formula & symmetry & system & functional & result \\
\hline
niobium oxytrichloride & No. 136 & under biaxial strain of -3.6% in the (001) plane, other dimensions fixed & rev-vdW-DF2 & elastic strain energy 8.592 meV atom⁻¹; ⟨σ$_∥$⟩ (tension positive) -1.621 GPa \\
Pt$_3$Hg$_3$Ga$_2$ & No. 6 & - & GGA-PBE & density of states within about 0.2 eV of the Fermi energy 0.375 states/eV per atom \\